Computed values

Task: estimate the DFT-PBEsol result for Co4CN (Fdd2).
Answer: density of states within about 0.4 eV of the Fermi level 0.922 states/eV per atom and energy of mixing from Co2N and Co2C in the Pnnm structure -8.571 meV/atom

Task: estimate the TM result for a neutral Ta interstitial (Ta_{i}) in Ni5Ta2 (C2/c) (28-atom simulation cell).
Answer: density of states within about 0.4 eV of the Fermi level 0.695 states/eV per atom

Task: estimate the DFT (LDA) result for Ba2Ga3Al4Ge (P-4m2).
Answer: density of states within about 0.4 eV of the Fermi level 0.281 states/eV per atom

Task: estimate the DFT-PBEsol result for the neutral Fe vacancy (V_{Fe}) in Fe2Sr2OSe2F2 (I4/mmm) (36-atom simulation cell).
Answer: density of states within about 0.4 eV of the Fermi level 0.465 states/eV per atom, spin polarisation near the Fermi level -28.51 %, net spin moment of the cell 26.44 μB and largest spin moment on one atom 3.235 μB

Task: estimate the HISS result for Sc5Se4 (I4/m).
Answer: density of states within about 0.4 eV of the Fermi level 0.643 states/eV per atom

Task: estimate the BEEF-vdW result for a neutral vanadium interstitial in VW3S5Se3 (P3m1) (36-atom simulation cell).
Answer: density of states within about 0.4 eV of the Fermi level 0.299 states/eV per atom, spin polarisation near the Fermi level 7.03 %, net spin moment of the cell 1.805 μB and largest spin moment on one atom 1.876 μB

Q: What does DFT-PBEsol give for substitutional Mn on the Ti site (Mn_{Ti}) in SnTi3 (Pm-3m) (1 out of 24)?
A: The density of states within about 0.4 eV of the Fermi level is 1.449 states/eV per atom, the spin polarisation near the Fermi level is -0.21 %, the net spin moment of the cell is 3.471 μB and the largest spin moment on one atom is 3.057 μB.

Task: estimate the optB86b-vdW result for O substituting for N (site 1 of 2) in Al5N4As (Cm) (1 in 12).
Answer: density of states within about 0.4 eV of the Fermi level 0.065 states/eV per atom

Task: estimate the hybrid DFT (HSE06) result for Ag2BaGe2 (Fmmm).
Answer: density of states within about 0.4 eV of the Fermi level 0.324 states/eV per atom

Task: estimate the DFT-PBEsol result for BaCaMn4Bi4 (Pm) (remark: not the ground state).
Answer: density of states within about 0.4 eV of the Fermi level 0.779 states/eV per atom, spin polarisation near the Fermi level -22.65 %, shear modulus (Hill average) 23.47 GPa, Young's modulus (Hill average) 59.79 GPa, highest zone-centre vibration of the computed cell 222.4 cm⁻¹ and largest spin moment on one atom 3.618 μB

Task: estimate the DFT-PBEsol result for substitutional Rh on the Ir site (Rh_{Ir}) in IrMgP (P21/c) (1 out of 8).
Answer: density of states within about 0.4 eV of the Fermi level 0.228 states/eV per atom

Task: estimate the r2SCAN+SOC result for the neutral La vacancy (V_{La}) (12-fold site) in Pt4La3Ge4 (Immm) (33-atom simulation cell).
Answer: density of states within about 0.4 eV of the Fermi level 0.618 states/eV per atom

Task: estimate the hybrid DFT (HSE06) result for TiScBa2O6 (Fm-3m).
Answer: density of states within about 0.4 eV of the Fermi level 0.304 states/eV per atom, spin polarisation near the Fermi level -94.54 %, shear modulus (Hill average) 70.63 GPa, Young's modulus (Hill average) 183.5 GPa, elastic constant C11 230.8 GPa and elastic constant C12 113.1 GPa

Q: What does BEEF-vdW give for Hf6CoIn2 (P-62m)?
A: The density of states within about 0.4 eV of the Fermi level is 1.036 states/eV per atom.

Q: What does r2SCAN+rVV10 give for the neutral Zn vacancy (V_{Zn}) in ZnNi6Ti (P4/mmm) (32-atom simulation cell)?
A: The density of states within about 0.4 eV of the Fermi level is 0.656 states/eV per atom, the spin polarisation near the Fermi level is -57.19 %, the net spin moment of the cell is 7.048 μB and the largest spin moment on one atom is 0.443 μB.

Q: What does hybrid DFT (HSE06) give for Na substituting for Sr (20-fold site) in Sr3Pd7In2 (R-3m) (1 in 12)?
A: The density of states within about 0.4 eV of the Fermi level is 0.338 states/eV per atom.

Task: estimate the hybrid DFT (HSE06) result for substitutional N on the O site (N_{O}) (site 1 of 4) in Nb3HfO8 (R-3m) (x_N = 4.17%).
Answer: density of states within about 0.4 eV of the Fermi level 0.532 states/eV per atom

Q: What does DFT (r2SCAN) give for the neutral Ti vacancy (V_{Ti}) in Al2CoIr2MnTi2 (P-4m2) (32-atom simulation cell) (remark: doubtful)?
A: The density of states within about 0.4 eV of the Fermi level is 0.399 states/eV per atom, the spin polarisation near the Fermi level is 62.36 %, the net spin moment of the cell is 8.001 μB and the largest spin moment on one atom is 3.835 μB.

Q: What does DFT (r2SCAN) give for substitutional Cr on the Rh site (Cr_{Rh}) in L12 Rh3Ta (1 out of 24)?
A: The density of states within about 0.4 eV of the Fermi level is 0.542 states/eV per atom, the spin polarisation near the Fermi level is 4.30 % and the largest spin moment on one atom is 2.948 μB.

Q: What does r2SCAN+SOC give for the neutral I vacancy (V_{I}) (site 2 of 2) in NbCs2ClI5 (I4mm) (36-atom simulation cell)?
A: The density of states within about 0.4 eV of the Fermi level is 0.753 states/eV per atom.

Q: What does HLE17 give for substitutional C on the B site (C_{B}) in ordered Sr0.5Ca0.5Pt4B (P6/mmm) (x_C = 25%)?
A: The density of states within about 0.4 eV of the Fermi level is 0.353 states/eV per atom.

Task: estimate the N12 result for the neutral Pt vacancy (Vac_{Pt}) (site 3 of 4) in ZnPt9V2 (P4/mmm) (48-atom simulation cell).
Answer: density of states within about 0.4 eV of the Fermi level 0.919 states/eV per atom, spin polarisation near the Fermi level 34.54 %, net spin moment of the cell 4.689 μB and largest spin moment on one atom 0.822 μB

Task: estimate the HSE06+D3(BJ) result for MoVS3Se (Cm).
Answer: density of states within about 0.4 eV of the Fermi level 0.333 states/eV per atom

Q: What does HSE12s give for substitutional Te on the P site (Te_{P}) in Y4AsPSe2 (P2/m) (1 out of 4)?
A: The density of states within about 0.4 eV of the Fermi level is 0.292 states/eV per atom.